DFT results

## otherwise clean GaAs(001)-β2(2×4), reaction PH2* + H* → PH* + H2(g) (elimination from an adsorbed fragment; the group's H leaves with the other site's H) at a threefold atom at the trench's edge and the dimer atom that it bears (Ga-PH2 and As-H), 2.55 nm² cell
transition-state theory on HSE06-D3(BJ)//r²SCAN+rVV10 results
remark: not checked against measurements
common logarithm of the reaction rate constant over the barrier (s⁻¹) at T = 400 °C: -4.7
common logarithm of the reaction rate constant over the barrier (s⁻¹) at T = 550 °C: -1.5
common logarithm of the reaction rate constant over the barrier (s⁻¹) at T = 700 °C: 0.8